[HSE06] Be₂ZnCd₂SSe₄ (Cm), P1 chemical order, 50% hetero-pairs: calculated density = 4.969 g/cm³, mean distance to the closest neighbouring atom = 2.319 Å, lattice parameter a = 6.810 Å, b-axis lattice constant = 20.06 Å, c lattice constant = 6.808 Å, lattice parameter β (conventional cell) = 109.4 degrees
[r2SCAN] Ca2CoAlO6 (C2/m): calculated density = 4.331 g/cm³, mean distance to the closest neighbouring atom = 1.948 Å, lattice parameter a = 9.026 Å, b-axis lattice constant = 5.194 Å, c lattice constant = 5.268 Å, lattice parameter β (conventional cell) = 125.5 degrees